First-principles data

rev-vdW-DF2 gives SiH3SiH2SiH2 adsorbed on Ni-terminated δ-Ni2Si(100) (axes b < a < c) precovered with 2.9 CH2CHCH2 per nm² (1.05 nm² cell) (remark: the layer rearranges into a higher form than its reference, and a lower one may exist; an adsorbate has partly split) a shortest bond from adsorbate Si to surface Ni of 2.19 Å, a shortest bond from adsorbate Si to surface Si of 2.42 Å, a shortest bond from adsorbate H to surface Ni of 1.55 Å, a longest Si-H bond length within the adsorbate of 1.77 Å and a longest Si-Si bond length within the adsorbate of 2.82 Å.